First-principles data

With r²SCAN, we obtain for BeCu2BrCl3 (space group Cm, #8) ((010) in-plane biaxial strain of -0.8%) a minimum optical phonon frequency ω_min at the Γ point (imaginary modes negative) of 51.85 cm^-1.

With r²SCAN, we obtain for ordered Ag2ZnSiSe1.5S2.5 (space group P1, #1) a minimum optical phonon frequency ω_min at the Γ point (imaginary modes negative) of 30.27 cm^-1, a direction-averaged optical dielectric constant of 6.178 and a polarization-averaged long-wavelength refractive index of 2.486.

With HSE, we obtain for hafnium tin oxide (HfSn2O6) (space group P-31m, #162) a minimum optical phonon frequency ω_min at the Γ point (imaginary modes negative) of 107.8 cm^-1.

Calculations on PbSi3CGe3 (space group Amm2, #38) with GGA-PBEsol yield a minimum optical phonon frequency ω_min at the Γ point (imaginary modes negative) of 34.55 cm^-1.

Calculations on calcium palladium boride (CaPd3B) (space group P4mm, #99) with optPBE-vdW yield a minimum optical phonon frequency ω_min at the Γ point (imaginary modes negative) of 104.1 cm^-1.

With HSE, we obtain for B19 NbPt (shear strain of +1.8% between the [010] and [001] directions) a minimum optical phonon frequency ω_min at the Γ point (imaginary modes negative) of 75.90 cm^-1.

With SevenNet-l3i5 (machine-learned potential), we obtain for lutetium indium niobium oxide (LuInNb2O8) (space group Cm, #8) a minimum optical phonon frequency ω_min at the Γ point (imaginary modes negative) of 57.43 cm^-1.

Calculations on intermetallic ScLiZnAl (space group F-43m, #216) with HSE yield a minimum optical phonon frequency ω_min at the Γ point (imaginary modes negative) of 198.7 cm^-1.

Calculations on wurtzite InAs (space group P6_3mc, #186) (+1% [11-20] uniaxial strain) with PET-MAD-S 1.6 (machine-learned potential) yield a minimum optical phonon frequency ω_min at the Γ point (imaginary modes negative) of 47.94 cm^-1.

Calculations on SrC2N2Se2 (space group C2/c, #15) with PET-OMat-S (machine-learned potential) yield a minimum optical phonon frequency ω_min at the Γ point (imaginary modes negative) of 47.23 cm^-1.

With GGA-PBEsol, we obtain for SiW (space group P4/nmm, #129) a minimum optical phonon frequency ω_min at the Γ point (imaginary modes negative) of 171.5 cm^-1, a phonon-limited in-plane resistivity ρ_ab at 300 K of 15.20 μΩ·cm, a ρ_c (phonon-limited, 300 K) of 15.15 μΩ·cm, an electron-phonon coupling constant λ of 0.161 and a conduction-electron mean free path at 300 K of 17.22 nm.

Calculations on barium gold tin arsenide (Ba2Au2SnAs) (space group P-6m2, #187) with MACE-MPA-0 (machine-learned potential) yield a minimum optical phonon frequency ω_min at the Γ point (imaginary modes negative) of 41.61 cm^-1.

With HSE, we obtain for intermetallic Hf3W2 (space group R-3m, #166) a minimum optical phonon frequency ω_min at the Γ point (imaginary modes negative) of 89.63 cm^-1.

With r²SCAN, we obtain for Zr3O (space group R-3c) a minimum optical phonon frequency ω_min at the Γ point (imaginary modes negative) of 113.3 cm^-1.

With GGA-PBEsol, we obtain for CdZn3STe3 (space group R3m) a minimum optical phonon frequency ω_min at the Γ point (imaginary modes negative) of 49.36 cm^-1.

With LC-ωPBE, we obtain for Na3RbAg2Bi2 (space group Pm) a minimum optical phonon frequency ω_min at the Γ point (imaginary modes negative) of 47.00 cm^-1.

Calculations on ordered SrS0.25Se0.75 (space group P4/mmm, #123) with LDA yield a minimum optical phonon frequency ω_min at the Γ point (imaginary modes negative) of 50.34 cm^-1.

Calculations on SrMgCu2 (space group R-3m) with r²SCAN yield a minimum optical phonon frequency ω_min at the Γ point (imaginary modes negative) of 79.41 cm^-1, a phonon-limited in-plane resistivity ρ_ab at 300 K of 9.114 μΩ·cm, a ρ_c (phonon-limited, 300 K) of 23.54 μΩ·cm, an electron-phonon coupling constant λ of 0.348 and a conduction-electron mean free path at 300 K of 11.12 nm.

With r²SCAN, we obtain for scandium yttrium sulfide (ScYS3) (space group R3c, #161) a minimum optical phonon frequency ω_min at the Γ point (imaginary modes negative) of 101.1 cm^-1, a direction-averaged optical dielectric constant of 6.490, a polarization-averaged long-wavelength refractive index of 2.547 and a birefringence Δn (n_e − n_o) of -0.005.

With GGA-PBEsol, we obtain for nickel vanadium phosphide (NiVP2) (space group P6_3/mmc, #194) a minimum optical phonon frequency ω_min at the Γ point (imaginary modes negative) of 132.0 cm^-1, a phonon-limited in-plane resistivity ρ_ab at 300 K of 30.57 μΩ·cm, a ρ_c (phonon-limited, 300 K) of 17.17 μΩ·cm, an electron-phonon coupling constant λ of 0.393 and a conduction-electron mean free path at 300 K of 5.809 nm.

Calculations on aluminum scandium oxide (AlSc3O6) (space group R3, #146) with r²SCAN yield a minimum optical phonon frequency ω_min at the Γ point (imaginary modes negative) of 220.2 cm^-1, a direction-averaged optical dielectric constant of 4.152, a polarization-averaged long-wavelength refractive index of 2.038 and a birefringence Δn (n_e − n_o) of -0.066.

With HSE, we obtain for intermetallic Ta2Nb3V (space group R-3m, #166) a minimum optical phonon frequency ω_min at the Γ point (imaginary modes negative) of 133.7 cm^-1.

Calculations on intermetallic LaPdIn3 (space group I4mm, #107) with MACE-MPA-0 (machine-learned potential) yield a minimum optical phonon frequency ω_min at the Γ point (imaginary modes negative) of 45.91 cm^-1.

With GGA-PBEsol, we obtain for MgIn2GeN4 (space group Pm, #6) a minimum optical phonon frequency ω_min at the Γ point (imaginary modes negative) of 82.99 cm^-1.